First-principles data

Task: estimate the r²SCAN result for an O atom (neighbours Ga at 1.81 Å (which has 4 O), Zn at 1.93 Å (5 O), Zn at 2.01 Å (3 O); 2.6 Å from the defect) at interstitial H (charge -1; as H on metal; nearest metals Zn at 1.6 Å, Zn at 1.8 Å, Ga at 2.6 Å, Zn at 2.7 Å and In at 3.2 Å) in non-crystalline InGaZnO4 (remark: not checked against measurements; a learned potential made the glass; usually not the lowest form at this charge; without the cell's charged background, about 0.2 eV higher per unit of positive charge; with the core hole its sign may differ).
Answer: initial-state O 1s binding-energy shift (relative to its element's mean in the defect-free film) -0.78 eV and initial-state O 1s binding-energy shift (relative to the same atom without the defect) -0.50 eV